Simulation summary

amorphous InGaZnO_x (In/Ga/Zn molar ratio 4/1/1), random atom, without defects
functional: LAK ΔSCF on r²SCAN geometries
remark: not checked against measurements; a learned potential made the glass
mean O 1s core-level binding-energy shift over 32 sites (relative to the O mean in the defect-free film): 0.02 eV
lowest O 1s core-level shift among 32 sites, relative to the mean O 1s binding energy of the defect-free film: -0.47 eV
O 1s chemical shift with respect to the average O 1s binding energy in the defect-free film, highest of 32 sites: 0.89 eV
1σ width of the O 1s core-level shift (CLS) distribution for 32 sites: 0.33 eV
ΔE_B(O 1s) averaged over the 7 sites with a first coordination shell of 2 In and 1 Ga, measured from the mean O value in the film without defects: 0.01 eV
avg. ΔBE(O 1s) (3 sites bonded to 2 In + 1 Ga + 1 Zn, vs. mean O BE of the defect-free film): 0.34 eV

additional Mg atom in phosphosilicate glass (PSG) containing one P atom for every eight Si atoms, q = +1, average of the lowest-energy sites of the cells
functional: r2SCAN
remark: this method missed its lab check; the glass is a bond-switching model; an electronic state is unsure
nearest-neighbor distance of Mg: 1.93 Å

a-InGaZnO4 (cooling rate 270 K/ps), O atom (bonded to 1 Ga and 3 Zn at 1.89 to 2.10 Å), pristine, quenched model 8
functional: r2SCAN
remark: such values missed their lab check; a learned potential made the glass
C_Q(¹⁷O): -1.54 MHz
η (EFG): 0.48

silicon-rich a-SiN:H ([H] = 13 at.%, cell composition Si52N56H16), reaction Si-N + NH3 → Si-NH2 + H-N of one molecule with one Si-N bond, at one 1.71 Å bond picked as typical, with the attacked Si bonded to 1 H and 3 N, and the leaving N to 3 Si at angles of 115° and 118° to the bond, with the molecule beside it, before it reacts
functional: r²SCAN+rVV10
remark: the glass is a bond-switching model; other bonds change too
distance of the departing nitrogen atom from the attacked silicon atom: 1.72 Å
distance between the attacked Si and the N of the molecule: 3.43 Å
distance between the attacking molecule's nitrogen and the transferring hydrogen: 1.01 Å
distance between the leaving-group nitrogen and the transferring hydrogen: 2.66 Å